Task: estimate the DFT-r2SCAN result for cleavage through a sheet of Ca on Al sites in the (111) plane of Al (Fm-3m) (3.63 Ca per nm² or 1 per 4 primitive cells of the plane, neutral cell, cut between atomic planes 2.30 Å apart, with Ca in the crystal before cleaving) (remark: estimated from the stress that remains).
Answer: expansion normal to the sheet 0.33 Å